- Si(111), with one Cl on each top Si atom, etch step Cl(g) → Cl (on the site's own Si), with the surface's Si-Si and Si-Si (the named bond) parted (the first reaction of Cl• near the Si-Si back bond of (*Si)2SiCl2; once the site has reacted with 1 Cl2), 1.15 nm² cell: r2SCAN+rVV10 (remark: this method missed its lab check on barriers; an adsorbed atom starts beneath the surface; another bond may react more easily; includes the strain of a crowded layer; its electronic state is in doubt; semilocal DFT tends to lower or remove radicals' barriers) reverse barrier 2.53 eV
- α-cristobalite SiO2(101) with 4.9 single silanols per nm², etch step (*O)3Sn(OH) + HF(g) + H2O(g) → (*O)3SnF + H2O(g) + H2O(g) (HF replacing OH, with H2O as the proton's relay; Sn in place of the reacting Si atom), 1.63 nm² cell: HSE06-D3(BJ)//r2SCAN+rVV10 with a ωB97M-V cluster correction (remark: r2SCAN+rVV10 missed its lab check on barriers; a barrierless path may exist; a higher saddle may lie on the way; the saddle covers only a later part of the step; the saddle covers only part of the step) reverse barrier (from the adsorbed products) 0.11 eV
- Ge DB with Ge_2O backbonding near the Al2O3/Ge(001) interface, 0.3 Å into the Ge from interface 2, the lower (001) face of Ge against Al2O3, total charge 0, reaction: Ge• + H2 → Ge-H + H: HISS (remark: one path at one site in one model; the released atom ends up bonded, not free; an end point may not be fully relaxed; more than one step, with one saddle converged; not checked against measurements) reverse barrier 0.87 eV
- near-interface Ge dangling bond with three Ge–Si back bonds in the SiO2/unstrained Si0.75Ge0.25(001) system, 0.5 Å into the Si0.75Ge0.25 from interface 2, total charge 0, reaction: Ge• + H2 → Ge-H + H: DFT (r2SCAN) (remark: one path at one site in one model; the released atom ends up bonded, not free; the same calculation in HSE06 missed its lab check) reverse barrier 0.88 eV
- Si dangling bond (two Si and one O back bonds) near the interface of HfO2 on Si(001) with a SiO2 interlayer, 0.6 Å into the Si from interface 1, the upper (001) face of Si against SiO2, total charge 0, reaction: Si-H + H2O → Si-OH + H2: RPBE (remark: one path at one site in one model; the products have a lower arrangement; not checked against measurements) reverse barrier 1.23 eV, reaction energy (final less initial state) 1.87 eV
- α-Al2O3(0001), hydroxylated, 15.3 bridging OH groups/nm², reaction O-H* + O-MoCl4* → (O)2MoCl3* + HCl (later ligand exchange; following O-H* + MoCl5 → O-MoCl4* + HCl; the grafted Mo is bonded to one O of the surface), cell cross-section 1.37 nm² parallel to the surface: rev-vdW-DF2//r2SCAN+rVV10 (remark: r2SCAN+rVV10 missed its lab check on barriers; other bonds change too) reverse barrier (from the adsorbed products) 1.10 eV
- (NH2 + H)/AlN(10-10) (1 NH2 per top Al site, 1 H per top N site), etch step *Al + *NH2 + HF(g) → *Al-F + NH3(g) (HF turning NH2 into NH3), computational cell spanning 0.93 nm² in the surface plane: rev-vdW-DF2//r2SCAN+rVV10 (remark: not checked against measurements; a higher saddle may lie on the way; the saddle covers only a later part of the step; the saddle covers only part of the step) reverse barrier (from the adsorbed products) 1.25 eV
- monoclinic ZrO2(-111) ALD starting surface with 4.5 bridging hydroxyls (OH) per nm², reaction O-H* + SiH2(NEt2)2 → O-SiH2(NEt2)* + HNEt2 (first ligand exchange), cell cross-section 1.33 nm² parallel to the surface: r2SCAN+rVV10 (remark: this method missed its lab check on barriers; a higher saddle may lie on the way; the by-product is still bonded) reverse barrier (from the adsorbed products) 0.02 eV
- hydroxylated monoclinic HfO2(-111), with 2.3 terminal OH and 2.3 bridging OH per nm², etch step *Hf + *OH + HCl(g) → *Hf-Cl + H2O(g) (HCl turning OH into H2O), 1.31 nm² cell: ωB97M-V//r2SCAN+rVV10 (remark: not checked against measurements; a barrierless path may exist; a lower path may exist; other bonds change too) reverse barrier (from the adsorbed products) 0.98 eV
- threefold-coordinated Si atom with one dangling bond and three C neighbours, near the interface between Al2O3 and 4H-SiC(0001), 0.8 Å into the 4H-SiC from interface 1, the Si face, (0001), of 4H-SiC against Al2O3, total charge 0, reaction: Si• + H2O → Si-OH + H: LC-ωPBE (remark: one path at one site in one model; an end point may not be fully relaxed; more than one step, with one saddle converged; the path dips below its end; not checked against measurements) reverse barrier 1.20 eV
- Cl-terminated Si0.5Ge0.5(100)-(2×1) with one Cl per dimer atom, etch step (*Ge)SiCl3 → *GeCl + SiCl2(g) (SiCl2 leaving; once the site has reacted with 2 HCl), starting coordination of the Si site: 3 Cl at 2.03, 2.03, 2.04 Å + 1 Ge at 2.43 Å, scissile bonds 2.03 and 2.43 Å, A_cell = 1.22 nm²: rev-vdW-DF2//r2SCAN+rVV10 (remark: r2SCAN+rVV10 missed its lab check on barriers; includes the strain of a crowded layer; may include the relief of strain in an etched pit; one random arrangement of the alloy) reverse barrier (from the adsorbed products) 0.39 eV
- regular Ga–O bond near the interface between amorphous InGaZn4O7 and amorphous HfO2 on top of it, 2.1 Å into the amorphous InGaZn4O7 from interface 1, total charge 0, reaction: Ga-O + H2 → Ga-H + H-O: HISS (remark: one path at one site in one model; the products have a lower arrangement; not checked against measurements) reverse barrier 0.52 eV, reaction energy (final less initial state) -0.17 eV
- Si• with Ge, O and Si back bonds near the interface of HfO2/SiO2 on Si0.75Ge0.25(001) coherently strained to Si, 0.6 Å into the Si0.75Ge0.25 from interface 1, the upper (001) face of Si0.75Ge0.25 against SiO2, total charge 0, reaction: Si-H + NH3 → Si-NH2 + H2: DFT (r2SCAN) (remark: one path at one site in one model; an end point may not be fully relaxed; the products have a lower arrangement; not checked against measurements) reverse barrier 0.97 eV, reaction energy (final less initial state) 2.73 eV
- O vacancy in the vicinity of the a-InGaZnO4/a-SiO2 interface, 3.1 Å into the amorphous InGaZnO4 from interface 2, total charge 0, reaction: the O vacancy + H2 → 2 H on its cations: DFT (r2SCAN) (remark: one path at one site in one model; an end point may not be fully relaxed; more than one step, with one saddle converged; the path dips below its end; not checked against measurements) reverse barrier 1.03 eV
- regular O site near the interface between amorphous InGaZn4O7 and amorphous Al2O3 on top of it, 2.1 Å into the amorphous Al2O3 from interface 2, total charge +1, reaction: O-H → H on another O, sought towards the channel's middle: DFT (r2SCAN) (remark: one path at one site in one model; the products have a lower arrangement; not checked against measurements) reverse barrier 0.75 eV, reaction energy (final less initial state) -0.60 eV
- H-covered 4H-SiC(0001), reaction H* + H* → H2(g) (recombinative desorption) at two neighbouring top atoms (Si-H and Si-H), cell cross-section 0.98 nm² parallel to the surface: HSE06-D3(BJ)//r2SCAN+rVV10 (remark: r2SCAN+rVV10 missed its lab check on barriers; a spin crossing wasn't calculated; a structure isn't fully relaxed; its electronic state is in doubt) reverse barrier (from the adsorbed products) 0.01 eV
- bare α-MoO3(010), ligand transfer O* + BBr3 → O-BBr2* + Br*, which hands Br to a top Mo atom (originally bonded to 6 O), 1.29 nm² cell: HSE06-D3(BJ)//r2SCAN+rVV10 (remark: not checked against measurements; a higher saddle may lie on the way; the saddle covers only part of the step; the slab may be too thin) reverse barrier 0.31 eV
- β-Si3N4(0001) with 6.0 NH2 and 6.0 NH per nm², etch step (*N)2SiF2 + H2(g) → (*N)SiHF2 + *NH (H2 breaking the Si-N back bond; once the site has reacted with 1 HF; the site also has a dative bond to *NH2), 1.50 nm² cell: HSE06-D3(BJ)//r2SCAN+rVV10 (remark: r2SCAN+rVV10 missed its lab check on barriers; other bonds change too) reverse barrier 1.58 eV
- near-interfacial As-centered dangling bond (back-bond atoms: 2 Ga) in Al2O3-covered, As-terminated GaAs(001), 0.7 Å into the GaAs from interface 1, the upper As-terminated (001) face of GaAs against Al2O3, total charge +1, reaction: As-H + H in a bond of the channel → bare As + H2: HISS (remark: one path at one site in one model; the bonds that change differ from those named; an end point may not be fully relaxed; more than one step, with one saddle converged; not checked against measurements) reverse barrier 1.61 eV
- a Si dangling bond (backed by two C and one N) near the interface of nitrided SiO2 on 4H-SiC(11-20), 0.6 Å into the 4H-SiC from interface 2, total charge +1, reaction: Si-H + H on an anion → bare Si + H2: HISS (remark: one path at one site in one model; the same calculation in HSE06 missed its lab check) reverse barrier 0.46 eV
- a regular Zn-O bond near the interface of amorphous Al2O3 on amorphous In3GaZn2O8, 0.6 Å into the amorphous In3GaZn2O8 from interface 2, total charge 0, reaction: Zn-O + H2 → Zn-H + H-O: RPBE (remark: one path at one site in one model; may include a change elsewhere in the stack; not checked against measurements) reverse barrier 0.98 eV
- regular Si-Ge bond near the interface of SiO2 on Ge(001), 0.2 Å into the amorphous SiO2 from interface 2, total charge 0, reaction: Si-Ge + H2 → Si-H + H-Ge: hybrid DFT (HSE06) (remark: one path at one site in one model; not checked against measurements) reverse barrier 1.30 eV
- O vacancy in the vicinity of the a-SiO2/a-HfO2 interface, 0.8 Å into the amorphous SiO2 from interface 1, total charge +2, reaction: H in the O vacancy + H on a nearby anion → the vacancy + H2: hybrid DFT (HSE06) (remark: one path at one site in one model; an end point may not be fully relaxed; may include a change elsewhere in the stack; more than one step, with one saddle converged; the products have a lower arrangement; not checked against measurements) reverse barrier 1.07 eV
- regular Zn–O bond near the interface between amorphous InGa3Zn2O8 and amorphous HfO2 on top of it, 0.3 Å into the amorphous HfO2 from interface 1, total charge 0, reaction: Zn-O + H2O → Zn-OH + H-O: HISS (remark: one path at one site in one model; an end point may not be fully relaxed; the path dips below its end; not checked against measurements) reverse barrier 0.64 eV, reaction energy (final less initial state) 0.56 eV